Calculated properties

When the gas-phase protolysis SiH(CH3)2(NH2) + NH3 → SiH(CH3)(NH2)2 + CH4 is calculated with CCSD(T)//ωB97X-D3(BJ), the reaction enthalpy at 298 K is -66.1 kJ/mol.
When the gas-phase protolysis Pt(MeCp)(CH3)Cl2 + HCl → Pt(MeCp)Cl3 + CH4 is calculated with r2SCAN-D4//ωB97X-D3(BJ) (remark: the same calculation in ωB97M-V missed its lab check on transition metals' reaction enthalpies), the reaction enthalpy at 298 K is -26.1 kJ/mol.
When the gas-phase reaction MoH2Cp2 + cyclo[NHSiH2NHSiH2] → MoH(cyclo[NSiH2NHSiH2])Cp2 + H2 (second reactant: a molecular model of a silazane ring of two Si; surface modeled: silicon nitride) is calculated with ωB97M-V//ωB97X-D3(BJ) (remark: not checked against measurements; a structure keeps a stray imaginary mode), the reaction enthalpy at 298 K is 26.9 kJ/mol, the Gibbs energy of reaction at 100 °C and 1 bar is 44.3 kJ/mol, the Gibbs energy of reaction at 200 °C and 1 bar is 49.8 kJ/mol, the Gibbs energy of reaction at 300 °C and 1 bar is 55.2 kJ/mol and the Gibbs energy of reaction at 400 °C and 1 bar is 60.6 kJ/mol.
We ran ωB97M-V//ωB97X-D3(BJ) on the gas-phase silylation Rh(hfac)(CO)2 + SiHCl3 → Rh(SiCl3)(CO)2 + Hhfac (Hhfac: hexafluoroacetylacetone (enol), hfac: hexafluoroacetylacetonate) (remark: not checked against measurements; an atom bridges the metal and another atom in the product) and found that its reaction enthalpy at 298 K is 91.4 kJ/mol, its Gibbs energy of reaction at 100 °C and 1 bar is 79.0 kJ/mol, its Gibbs energy of reaction at 200 °C and 1 bar is 75.9 kJ/mol, its Gibbs energy of reaction at 300 °C and 1 bar is 72.9 kJ/mol and its Gibbs energy of reaction at 400 °C and 1 bar is 69.9 kJ/mol.
When the oxidative addition reaction [Rh(acac)] + SiHCl3 → [RhH(SiCl3)(acac)] in the gas phase (acac: acetylacetonate) is calculated with ωB97M-V//ωB97X-D3(BJ) (remark: this method missed its lab check on transition metals' reaction enthalpies; a ground state's spin is unsure; the bond is only partly broken in the product), the reaction enthalpy at 298 K is -191.6 kJ/mol, the Gibbs energy of reaction at 100 °C and 1 bar is -120.2 kJ/mol, the Gibbs energy of reaction at 200 °C and 1 bar is -100.2 kJ/mol, the Gibbs energy of reaction at 300 °C and 1 bar is -80.3 kJ/mol and the Gibbs energy of reaction at 400 °C and 1 bar is -60.5 kJ/mol.
We ran PW6B95-D3(BJ)//ωB97X-D3(BJ) on the abstraction GeCl4(g) + GeH3(g) → GeCl3(g) + GeH3Cl(g) and found that its reaction enthalpy at 298 K is -36.3 kJ/mol.
We ran PW6B95-D3(BJ)//ωB97X-D3(BJ) on the abstraction VOCl3(g) + SiCl3(g) → VOCl2(g) + SiCl4(g) (remark: the same calculation in ωB97M-V missed its lab check on transition metals' reaction enthalpies) and found that its reaction enthalpy at 298 K is -147.0 kJ/mol.
We ran r2SCAN-D4//ωB97X-D3(BJ) on the bimolecular gas-phase exchange SiH2ClCH3 + BH3 → SiH3Cl + BH2CH3 (remark: not checked against measurements) and found that its reaction enthalpy at 298 K is -6.1 kJ/mol.
We ran r2SCAN-D4//ωB97X-D3(BJ) on the bimolecular gas-phase exchange BBr3 + Al(CH3)2Cl → BBr2Cl + Al(CH3)2Br (remark: not checked against measurements) and found that its reaction enthalpy at 298 K is -9.8 kJ/mol.
When the bimolecular gas-phase exchange Hf(CH3O)4 + SiH2Cl2 → Hf(CH3O)3Cl + SiH2ClOCH3 is calculated with CCSD(T)//ωB97X-D3(BJ) (remark: not checked against measurements), the reaction enthalpy at 298 K is -52.5 kJ/mol.
When the gas-phase protolysis WH(CH3O)Cp2 + CH3OH → W(CH3O)2Cp2 + H2 is calculated with r2SCAN-D4//ωB97X-D3(BJ) (remark: the same calculation in ωB97M-V missed its lab check on transition metals' reaction enthalpies), the reaction enthalpy at 298 K is -10.9 kJ/mol.
We ran PW6B95-D3(BJ)//ωB97X-D3(BJ) on Nb(CH3O)3F2 + CH3OH → Nb(CH3O)4F + HF (gas-phase protonolysis) (remark: the same calculation in ωB97M-V missed its lab check on transition metals' reaction enthalpies) and found that its reaction enthalpy at 298 K is 27.1 kJ/mol.
We ran PBE0-D3(BJ)//ωB97X-D3(BJ) on the gas-phase ligand exchange InF3 + SiCl4 → InClF2 + SiCl3F (remark: not checked against measurements) and found that its reaction enthalpy at 298 K is -109.5 kJ/mol.
When the gas-phase ligand transfer Ta(N(CH3)2)5 + Si2H6 -> TaH(N(CH3)2)4 + CH3N(CH3)SiH2SiH3 is calculated with PW6B95-D3(BJ)//ωB97X-D3(BJ) (remark: not checked against measurements), the reaction enthalpy at 298 K is 30.6 kJ/mol.
When GaH(C2H5)2 + H2 → GaH2(C2H5) + C2H6 (gas-phase protonolysis) is calculated with ωB97M-V//ωB97X-D3(BJ), the reaction enthalpy at 298 K is -31.1 kJ/mol, the Gibbs energy of reaction at 100 °C and 1 bar is -42.3 kJ/mol, the Gibbs energy of reaction at 200 °C and 1 bar is -45.4 kJ/mol, the Gibbs energy of reaction at 300 °C and 1 bar is -48.3 kJ/mol and the Gibbs energy of reaction at 400 °C and 1 bar is -51.0 kJ/mol.
We ran PW6B95-D3(BJ)//ωB97X-D3(BJ) on the gas-phase ligand-exchange reaction Co(acac)2 + SiH2Cl2 → Co(acac)Cl + SiH2ClOC(CH3)(CHC(CH3)(O)) (acac: acetylacetonate) (remark: not checked against measurements) and found that its reaction enthalpy at 298 K is 48.1 kJ/mol.
When the gas-phase ligand exchange Sn(C2H5)Cl + Zn(C2H5)2 → Sn(C2H5)2 + Zn(C2H5)Cl is calculated with ωB97M-V//ωB97X-D3(BJ) (remark: not checked against measurements), the reaction enthalpy at 298 K is -2.8 kJ/mol, the Gibbs energy of reaction at 100 °C and 1 bar is 3.4 kJ/mol, the Gibbs energy of reaction at 200 °C and 1 bar is 5.1 kJ/mol, the Gibbs energy of reaction at 300 °C and 1 bar is 6.8 kJ/mol and the Gibbs energy of reaction at 400 °C and 1 bar is 8.5 kJ/mol.
We ran r2SCAN-D4//ωB97X-D3(BJ) on the gas-phase oxidative addition Cu(hfac) + N2H4 → Cu(hfac)(NH2)2 (hfac: hexafluoroacetylacetonate) (remark: the same calculation in ωB97M-V missed its lab check on transition metals' reaction enthalpies) and found that its reaction enthalpy at 298 K is -117.5 kJ/mol.
When the gas-phase protolysis SiH(N(CH3)2)3 + HI → SiHI(N(CH3)2)2 + HN(CH3)2 is calculated with PBE0-D3(BJ)//ωB97X-D3(BJ), the reaction enthalpy at 298 K is -30.6 kJ/mol.
We ran PBE0-D3(BJ)//ωB97X-D3(BJ) on the gas-phase abstraction Co(Me-amd)2 + CH3 → Co(CH3NC(CH2)NCH3)(Me-amd) + CH4 (Me-amd: N,N'-dimethylacetamidinate) (remark: the same calculation in ωB97M-V missed its lab check on transition metals' reaction enthalpies; a ground state's spin is unsure) and found that its reaction enthalpy at 298 K is -31.7 kJ/mol.
When the bimolecular gas-phase exchange RuF5 + Al(C2H5)3 → Ru(C2H5)F4 + Al(C2H5)2F is calculated with r2SCAN-D4//ωB97X-D3(BJ) (remark: not checked against measurements), the reaction enthalpy at 298 K is -307.3 kJ/mol.
When the bimolecular gas-phase exchange MoBr4 + SiH(CH3)3 → MoHBr3 + SiBr(CH3)3 is calculated with PBE0-D3(BJ)//ωB97X-D3(BJ) (remark: not checked against measurements), the reaction enthalpy at 298 K is 8.8 kJ/mol.
When WBr3I2 + HI → WBr2I3 + HBr (gas-phase protonolysis) is calculated with ωB97M-V//ωB97X-D3(BJ) (remark: this method missed its lab check on transition metals' reaction enthalpies; strong spin-orbit coupling is left out), the reaction enthalpy at 298 K is 8.9 kJ/mol, the Gibbs energy of reaction at 100 °C and 1 bar is 7.4 kJ/mol, the Gibbs energy of reaction at 200 °C and 1 bar is 7.1 kJ/mol, the Gibbs energy of reaction at 300 °C and 1 bar is 6.9 kJ/mol and the Gibbs energy of reaction at 400 °C and 1 bar is 6.7 kJ/mol.
When the gas-phase ligand exchange Nb((CH3)3CN)(N(CH3)2)3 + Al(CH3)2Cl → Nb((CH3)3CN)(N(CH3)2)2Cl + Al(N(CH3)2)(CH3)2 is calculated with ωB97M-V//ωB97X-D3(BJ) (remark: not checked against measurements), the reaction enthalpy at 298 K is -24.6 kJ/mol, the Gibbs energy of reaction at 100 °C and 1 bar is -24.6 kJ/mol, the Gibbs energy of reaction at 200 °C and 1 bar is -24.7 kJ/mol, the Gibbs energy of reaction at 300 °C and 1 bar is -24.8 kJ/mol and the Gibbs energy of reaction at 400 °C and 1 bar is -25.0 kJ/mol.